{"formula": "nitrogen at the Σ5 (210)[001] symmetric tilt grain boundary in fcc copper", "case": "one solute atom per 0.86 nm²", "xc": "r²SCAN", "remark": "this method missed its lab check", "segregation energy from an interstitial site in bulk Cu (negative if bound) (most stable site) [eV]": -0.78}